{"compound": "monoclinic ZrCrFe", "space_group": "C2/m, No. 12", "method": "r²SCAN", "formation energy [eV/atom]": 0.01}
{"compound": "tetragonal Li2IrPtCd2In2", "space_group": "P-4m2, No. 115", "method": "r²SCAN", "formation energy [eV/atom]": -0.43}